DFT results

* amorphous InGaZnO4 of low density (5.24 g/cm³), O atom (neighbours Ga at 1.78 Å (which has 2 O), Zn at 1.94 Å (4 O), Zn at 1.96 Å (4 O); 2.9 Å from the defect) at an O vacancy holding one H (charge 0; as H on metal; the missing O was bonded to 2 Ga and 1 Zn; nearest metals Ga at 1.7 Å, Ga at 1.8 Å, Zn at 3.1 Å, Zn at 3.4 Å and In at 3.8 Å): r2SCAN (remark: not checked against measurements; a learned potential made the glass; this form is never the stable one in HSE06) isotropic ¹⁷O hyperfine constant a_iso -27.3 MHz, smallest-magnitude principal value of the ¹⁷O hyperfine tensor -12.9 MHz, ¹⁷O HFC tensor principal value of intermediate magnitude -13.3 MHz, ¹⁷O hyperfine tensor eigenvalue of greatest magnitude -55.7 MHz